First-principles data

Formula  Space group  Functional  Remark  Result
cesium rubidium phosphide CsRb2P  Fm-3m, cubic  r2SCAN  -  electron band mass 0.19 m0
ordered Ga0.25Al0.75As0.75P0.25  Pmm2, orthorhombic  r2SCAN  without LO-TO splitting  highest Γ-point phonon frequency 433 cm^-1
NbAgIn2  P4/mmm  PBEsol  -  bulk modulus K 121 GPa
ordered Cs1.5Rb0.5Se  P-4m2, tetragonal  r2SCAN  -  low-frequency dielectric constant 6.3
Zr4SbC2As  P-6m2, hexagonal  HSE03  doubtful: the average over energy may be far from the value at the Fermi level itself, and can even change the other way  density of states within about 0.2 eV of the Fermi energy 0.466 states/eV per atom
Ca2Sc2O5  C2/m  HSE06  -  calculated Eg 5.09 eV
scandium bismuth selenide ScBiSe  I4/mmm, tetragonal  HSE06  without LO-TO splitting  highest Γ-point phonon frequency 226 cm^-1
Ag2TeCl6  R-3, rhombohedral  HSE06+D3(BJ)  without LO-TO splitting  highest Γ-point phonon frequency 293 cm^-1